| Compound | Space group | Method | ΔH$_f$ [eV per atom] |
|---|---|---|---|
| SrTiB$_2$O$_6$ | R$\bar{3}$ | DFT-r2SCAN | -3.0 |